DFT results

| Formula | Space group | Case | Theory | Remark | Formation energy [eV] |
|---|---|---|---|---|---|
| GeSi5 | I-4m2 | neutral Si vacancy (site 3 of 3), 30-atom cell, Ge-rich | GGA-PBEsol | - | 3.24 |
| BN | P-6m2 | neutral Li interstitial, 48-atom cell, B-rich | rev-vdW-DF2 | - | 1.95 |
| Ba2HfZrO6 | Fm-3m | neutral Zr_Hf, 40-site supercell, all Δμ = 0 relative to the elemental phases | GGA-PBE | doubtful: it includes the strain energy of another functional's geometry | 0.44 |
| Pt3TeSe5 | Cm | neutral V_Se (site 4 of 5), 27-site supercell, all Δμ = 0 relative to the elemental phases | PBE+D3(BJ) | - | 1.88 |
| TiO2-II | Pbcn | neutral He interstitial, 24-atom cell, O-rich | DFT-LDA | doubtful: it includes the strain energy of another functional's geometry | 1.40 |
| marshite (CuI) | - | neutral V_I, 32-atom cell, I-rich growth conditions | r²SCAN | doubtful | 3.24 |
| beta-LiPb | Pm-3m | neutral V_Pb, 32-atom cell, Pb-rich growth conditions | r²SCAN | doubtful | 0.65 |
| GeSi2N4 | Imma | neutral Si_N (next to 1 Ge and 3 Si), 28-site supercell, all Δμ = 0 relative to the elemental phases | DFT-LDA | doubtful: it includes the strain energy of another functional's geometry | 8.29 |
| Mo2S3Te | P3m1 | neutral Mo_i, 24-site supercell, all Δμ = 0 relative to the elemental phases | DFT-LDA | doubtful: it includes the strain energy of another functional's geometry | 2.76 |
| GeSi3O8 | Immm | neutral Ge_Si (site 2 of 2), 36-site supercell, all Δμ = 0 relative to the elemental phases | MACE-MPA-0 (machine-learned potential) | - | 3.10 |
| cubic K3Sb | - | neutral V_Sb, 32-atom cell, K-rich growth conditions | GGA-PBEsol | doubtful | 1.42 |
| ferroelectric LiTaO3 | R3c | neutral Li vacancy, 40-atom cell, from the pure elements | GGA-PBE | doubtful: it includes the strain energy of another functional's geometry | 5.00 |